Simulation summary

With LDA, we obtain for an α-In2Se3-type monolayer of GaInSe2Te (Se-Ga-Te-In-Se from the bottom) (relaxed from a polar start, fourfold metal below and sixfold above) (remark: not checked against measurements; rough, as the gap is nearly or fully closed; another form is lower than the polar one) a thickness between its outer atomic planes of 6.78 Å, a height of the middle anion above the metals' mean of 0.320 Å, an out-of-plane 2D polarization (positive upward) of -8.85 pC/m and an electrostatic potential step (vacuum above minus below) of -0.999 V. Calculations on an α-In2Se3-type monolayer of In2S2Se (S-In-Se-In-S from the bottom) (relaxed from a polar start, fourfold metal below and sixfold above) with r2SCAN+rVV10 (remark: not checked against measurements; another form is lower than the polar one) yield a thickness between its outer atomic planes of 6.55 Å, a height of the middle anion above the metals' mean of 0.386 Å, an out-of-plane 2D polarization (positive upward) of -13.01 pC/m and an electrostatic potential step (vacuum above minus below) of -1.469 V.